Simulation summary

We ran PBE+rVV10L on a neutral Se antisite on the W site (Se_W) (site 1 of 4) in ordered WS0.75Se1.25 in P3m1 (vs. pure elements, 36 atoms/cell) (remark: doubtful: it includes the strain energy of another functional's geometry) and found that its defect formation energy is 5.05 eV.

We ran GGA-PBEsol on a neutral H interstitial (H_i) in Ge3Sn2SiN8 in Pm (vs. pure elements, 28 atoms/cell) and found that its defect formation energy is 0.90 eV.

When neutral interstitial Ge (Ge_i) in ordered Sn0.25Si0.25Ge0.5 in Pmn21 (vs. pure elements, 32 atoms/cell) is calculated with GGA-PBEsol, the defect formation energy is 2.90 eV.

When a neutral S interstitial in NbSnS4 in P3m1 (24-atom cell, from the pure elements) is calculated with r2SCAN+D3(BJ), the defect formation energy is 0.97 eV.